{"compound": "(110)-oriented Ti2CrZn surface", "space_group": "P4/mmm, tetragonal", "system": "10.8 Å film", "method": "LDA", "theoretical VBM–CBM gap [eV]": 0.00}